DFT results

| Formula | Space group | Theory | Energy of mixing from Cu3SbS4 and Li3SbS4 in the I-42m structure [meV/atom] |
|---|---|---|---|
| LiCu$_{2}$SbS$_{4}$ | No. 121 | RPA@r2SCAN | -6.314 |